Computed values

Hf3SnSe6Te2, As incorporated on the Te sublattice (next to 3 Hf) in a sheet, site fraction 1/6
functional: HISS
density of electronic states g(E) within roughly 0.4 eV on either side of the Fermi level: 0.126 states/eV per atom